First-principles data

Q: What does PBE give for indium fluoride (InF3) (space group Pm-3m, no. 221) (-1% biaxial strain parallel to (110)) (remark: doubtful)?
A: The orientationally averaged effective hole mass (harmonic average) is 3.140 mₑ.